Crystal	Case	Theory	Remark	Result
CH4 on fluorinated anatase-phase TiO2(001) carrying 4.7 singly bonded terminal F per nm²	0.78 intact molecules per nm²	ωB97M-V//r2SCAN+rVV10	not checked against measurements; the real surface's reconstruction is left out	binding energy to the surface (negative if bound) -0.18 eV
*CH2CN → *CHCN + *H on the Hf/N-terminated HfN(100) facet	-	harmonic transition-state theory on rev-vdW-DF2	this method missed its lab check on barriers	log10 of the forward rate coefficient in s⁻¹ at 200 °C 1.0; log10 of the forward rate coefficient in s⁻¹ at 300 °C 3.1; log10 of the forward rate coefficient in s⁻¹ at 400 °C 4.5; common logarithm of the rate constant of the back reaction in s⁻¹ per site, at 300 °C and unit coverages 3.1
fluorinated wurtzite ZnO(10-10) with 11.9 F per nm²	surface O atom (bonded to 3 Zn; 2.7 Å below the adsorbate-free surface's top heavy atom) beside intact adsorbed iPrOH, surface coverage 0.75 nm⁻²	HSE06 ΔSCF on r2SCAN+rVV10 geometries	its lab check passed, but had no case like this; the surface is metastable, as it has a lower form; a bond of the surface opens	binding energy Eb of the oxygen 1s level with respect to the vacuum level of the surface without adsorbates (calibrated to one measured line) 536.60 eV; XPS chemical shift of O 1s from the substrate component -0.65 eV
a free-standing (101) film of 6 cation layers cut from tetragonal (P42/nmc) ZrO2	indexed on a 3.6 × 3.6 × 5.2 Å cell, bare, doped with 1 Ta for Zr and 1 N for O per 45 Å² cell, dopants in the second cation layer	r2SCAN+rVV10	not checked against measurements; the k-mesh can miss a band edge	depth of the valence band maximum below the vacuum level of the face near the dopants 6.33 eV; E_vac − E_VBM at the far surface 7.14 eV; E_vac − E_CBM at the surface near the dopants 2.60 eV; EA (far face) 3.42 eV; calculated band-gap energy (counting any surface states) 3.7 eV